DFT results

amorphous SiO2 with an OH coverage of 4.1 nm⁻², etch step (*O)3Si(OH) + SF4(g) → (*O)3SiF + SF3(OH)(g) (SF4 replacing OH), one Si at the site coordinated before the step to O at 1.59, 1.61, 1.64 and 1.65 Å, 1.45 nm² simulation cell by r²SCAN+rVV10 (remark: not checked against measurements; one patch of a glass that a learned potential made; one site of one small amorphous model; the surface is metastable, as it has a lower form) -> adsorption energy before reaction (negative if bound) -0.54 eV, reaction energy (from the separated reactants to the separated products) -0.38 eV, reaction energy (from the separated reactants to the separated products, at the best site found) -0.57 eV, reaction energy (from the separated reactants to the adsorbed products, before desorption) -0.66 eV
otherwise H-terminated Si(110), reaction SiHCl3(g) → SiHCl2* + Cl* (dissociative adsorption) at two bonded surface atoms (bare Si and bare Si), 1.25 nm² slab cell by HSE06-D3(BJ)//r²SCAN+rVV10 with a CCSD(T) cluster correction (remark: not checked against measurements) -> adsorption energy before reaction (negative if bound) -0.43 eV, reaction energy (from the separated reactants to the product) -2.47 eV